First-principles data

Crystal	Space group	Functional	E_f [eV atom⁻¹]	expt.
orthorhombic ORb2	Cmcm, orthorhombic	DFT-r2SCAN	-0.94	ORb2 (antifluorite, Fm-3m): formation enthalpy = -330 kJ/mol (298 K)
tetragonal Ag2RaS2	I4/mmm, tetragonal	HSEsol	-0.97	-